Zn(IO3)2 (P21) by HSE06 with spin-orbit coupling where it matters, over all directions => me* 2.07 m_e
Cu2 Na1 Nb1 S4 (Ama2, orthorhombic) by r2SCAN, without spin-orbit coupling, over all directions => me* 1.91 m_e
pyrochlore cadmium pyroantimonate by HSE06 with spin-orbit coupling where it matters, over all directions => me* 0.25 m_e
O8 Sn1 Ti3 (P2, monoclinic) by HSE06 with spin-orbit coupling where it matters, over all directions => me* 1.46 m_e
InAlO3 (P63/mmc) by r2SCAN+rVV10, without spin-orbit coupling, over all directions => me* 0.30 m_e
CaCdSe2 (P-4m2) by r2SCAN+rVV10, without spin-orbit coupling, over all directions => me* 0.23 m_e
O4 Sn1 Ti1 (Cmmm, orthorhombic) by r2SCAN, without spin-orbit coupling, over all directions => me* 0.80 m_e
pyrochlore dysprosium stannate by HSE06 with spin-orbit coupling where it matters, over all directions (remark: without spin-orbit coupling) => me* 0.35 m_e
Mg3Al14O24 (Cm) by r2SCAN+rVV10 => me* 0.41 m_e
Cu2 S4 Si1 Sr1 (P3121, trigonal) by r2SCAN meta-GGA => me* 0.52 m_e
Li2TiSiO5 (P4/nmm) by r2SCAN+rVV10 => me* 2.94 m_e
Au7PS6 (P213) by r2SCAN, without spin-orbit coupling, over all directions => me* 4.10 m_e